When NbCaBa$_{2}$Se$_{6}$ (C2/m) is calculated with SevenNet-0 (machine-learned potential) (remark: without LO-TO splitting), the ω$_{max}$(Γ) is 218 cm-1.

When NbMnO$_{3}$ (R$\bar{3}$) is calculated with LDA, the magnetic moment is 0.8 μ_B/atom.